Formula, Symmetry, System, Functional, Remark, Result, observed
La3AgSnS7, P6_3, "substitutional P on the S site (PS) (site 2 of 3), substitution level 1/14", HSE06, -, calculated largest spacing between adjacent energy levels near the Fermi level 1.190 eV; calculated occupied-unoccupied gap 1.190 eV; total spin moment per cell 1 μB; highest spin magnetic moment among all atomic sites 0.454 μB, -
BiTe2, C2/m, "substitutional S on the Te site (STe) (site 3 of 4), substitution level 1/24", HSE06+D3(BJ), "doubtful: the k-points may have missed a band edge, or a crossing of bands", calculated largest spacing between adjacent energy levels near the Fermi level 0.917 eV; calculated occupied-unoccupied gap 0.917 eV, -
InAlPSb, R3m, -, r²SCANh, -, calculated largest spacing between adjacent energy levels near the Fermi level 0.365 eV; calculated occupied-unoccupied gap 0.365 eV, -
In7FeSe8, Pm, middle pair, HISS, -, calculated largest spacing between adjacent energy levels near the Fermi level 0.591 eV; calculated occupied-unoccupied gap 0.104 eV; total spin moment per cell 6 μB; highest spin magnetic moment among all atomic sites 3.456 μB, -
In5Ga2P5As2, Cm, -, HSE06, -, calculated largest spacing between adjacent energy levels near the Fermi level 0.913 eV; calculated occupied-unoccupied gap 0.913 eV, -
Zn4SSe3, P-43m, "neutral S antisite on the Zn site (SZn), 32-atom supercell", LDA, -, calculated largest spacing between adjacent energy levels near the Fermi level 0.905 eV; calculated occupied-unoccupied gap 0.905 eV, -
HfGeO4 (hafnium germanate), C2/c, "substitutional Ag on the Hf site (AgHf), substitution level 1/4", HSE06, -, calculated largest spacing between adjacent energy levels near the Fermi level 4.033 eV; calculated occupied-unoccupied gap 1.114 eV; total spin moment per cell 1 μB; highest spin magnetic moment among all atomic sites 0.310 μB, -
monoclinic indium vanadate, C2/m, "substitutional Ti on the In site (Ti(In)) (site 2 of 2), substitution level 1/4", r2SCAN, doubtful, calculated largest spacing between adjacent energy levels near the Fermi level 2.612 eV, -
cubic zinc telluride, -, "substitutional C on the Zn site (CZn), substitution level 1/16", r2SCAN, -, calculated largest spacing between adjacent energy levels near the Fermi level 1.556 eV; calculated occupied-unoccupied gap 1.556 eV, "undoped ZnTe (cubic, F-43m): band gap = 2.26 eV (300 K)"
Ga2B5P6Sb, R3m, "neutral Ga antisite on the B site (GaB) (site 1 of 5), 42-atom supercell", HSE03+SOC, -, calculated largest spacing between adjacent energy levels near the Fermi level 0.488 eV; calculated occupied-unoccupied gap 0.488 eV, -
Ca3MgO4, P4/mmm, "neutral missing Ca atom (VCa) (site 2 of 2), 32-atom supercell", LDA, "doubtful: the moment doesn't fit the electron count, so bands are partly filled on this k-mesh", calculated largest spacing between adjacent energy levels near the Fermi level 3.683 eV; calculated occupied-unoccupied gap 0.000 eV, -
zinc blende ZnSe, F-43m, "substitutional Hg on the Zn site (HgZn), substitution level 1/27", HSE06, -, calculated largest spacing between adjacent energy levels near the Fermi level 2.248 eV; calculated occupied-unoccupied gap 2.248 eV, "undoped ZnSe (cubic, F-43m): band gap = 2.67 eV (300 K)"